Computed values

formula; space group; functional; calculated direct band gap [eV]; calculated energy gap including spin-orbit interaction [eV]
BaGe; P212121; HSE06; 0.36; 0.36